Simulation summary

## HCO* dissociation to CH* + O* at the (100) surface of rhodium
optB88-vdW//rev-vdW-DF2 results
remark: the same calculation in rev-vdW-DF2 missed its lab check
forward barrier E_a,fwd, referenced to the adsorbed reactant: 1.02 eV

## CH₃CH₂I* dissociation to C₂H₅* + I* at the (111) surface of platinum
optB88-vdW//rev-vdW-DF2 results
remark: the same calculation in rev-vdW-DF2 missed its lab check; further bonds break past the saddle
forward barrier E_a,fwd, referenced to the adsorbed reactant: 0.29 eV
transition-state level on the energy profile, with the gas-phase reactant as zero: -0.90 eV

## the reaction NiCp2* → Ni(Cp)* + (Cp)* on Ni/Si-terminated NiSi(111) precovered with 7.8 Ni per nm², 1.54 nm² cell
rev-vdW-DF2 results
remark: this method missed its lab check on clean surfaces' barriers; an adsorbate's ring lies on the surface, and has nearly left its metal
forward barrier E_a,fwd, referenced to the adsorbed reactant: 0.05 eV

## reaction Ti(CH3)Cp2* → TiCp2* + CH3* on Si/Ti-terminated C54-TiSi2(131) (axes a < b < c)
rev-vdW-DF2 results
remark: this method missed its lab check; an adsorbate's ring lies on the surface, and has nearly left its metal
forward barrier E_a,fwd, referenced to the adsorbed reactant: 0.66 eV

## the reaction SiH2Cl2* → SiH2Cl* + Cl* on Co/Si-terminated CoSi(100) precovered with 13.7 Si per nm², 1.17 nm² cell
optB88-vdW//rev-vdW-DF2 results
remark: the same calculation in rev-vdW-DF2 missed its lab check on clean surfaces' barriers
forward barrier E_a,fwd, referenced to the adsorbed reactant: 0.68 eV
transition-state energy relative to the separately adsorbed products: 1.74 eV
transition-state level on the energy profile, with the gas-phase reactant as zero: 0.18 eV

## CH₃CHCH* dissociation to CH₃CCH* + H* at the (100) surface of iridium
rev-vdW-DF2 results
remark: this method missed its lab check
forward barrier E_a,fwd, referenced to the adsorbed reactant: 0.06 eV

## reaction MoO2(acac)2* → MoO2(acac)* + acac* on Mo(321) precovered with 1.2 acac per nm², 1.67 nm² cell, acac: acetylacetonate
rev-vdW-DF2 results
remark: this method missed its lab check on clean surfaces' barriers; the barrier may be far too high, as the path may not begin at the reactant's lowest pose; DFT didn't follow the whole path
forward barrier E_a,fwd, referenced to the adsorbed reactant: 0.89 eV
transition-state level on the energy profile, with the gas-phase reactant as zero: -5.29 eV

## SiH(CH₃)₃* → Si(CH₃)₃* + H* on Ru(0001) precovered with 5.9 Cl/nm², 1.02 nm² cell
rev-vdW-DF2 results
remark: this method missed its lab check on clean surfaces' barriers
forward barrier E_a,fwd, referenced to the adsorbed reactant: 0.26 eV

## reaction Al(CH3)2Cl* → Al(CH3)Cl* + CH3* on Al-terminated RuAl(100) precovered with 3.1 (Cp) per nm², 1.61 nm² cell
RPBE//rev-vdW-DF2 results
remark: the saddle has no imaginary mode on a rigid slab
forward barrier E_a,fwd, referenced to the adsorbed reactant: 1.65 eV

## SiH₂Cl₂* ⟶ SiHCl₂* + H* on a 4.0 nm⁻² Cp-precovered, Si-terminated CoSi₂(111) surface, 1.49 nm² cell
optB88-vdW//rev-vdW-DF2 results
remark: the same calculation in rev-vdW-DF2 missed its lab check on clean surfaces' barriers; the layer has a lower arrangement that the search missed; the layer rearranges into a higher form than its reference, and a lower one may exist
forward barrier E_a,fwd, referenced to the adsorbed reactant: 1.06 eV
transition-state level on the energy profile, with the gas-phase reactant as zero: 0.48 eV

## dissociation of adsorbed AlH(CH₃)₂ into adsorbed AlH(CH₃) and CH₃ on I-precovered, Al-terminated θ-CuAl₂(001) (6.8 I/nm²), 1.46 nm² cell
optB88-vdW//rev-vdW-DF2 results
remark: the same calculation in rev-vdW-DF2 missed its lab check on clean surfaces' barriers; the surface itself rearranges; an adsorbed state may be short-lived
forward barrier E_a,fwd, referenced to the adsorbed reactant: 1.00 eV

## reaction Al(CH3CH(CH2)CH3)(iPr-amd)* → Al(iPr-amd)* + CH3CH(CH2)CH3* on Al-terminated NiAl(100), iPr-amd: N,N'-diisopropylacetamidinate
optB88-vdW//rev-vdW-DF2 results
remark: the same calculation in rev-vdW-DF2 missed its lab check
forward barrier E_a,fwd, referenced to the adsorbed reactant: 1.51 eV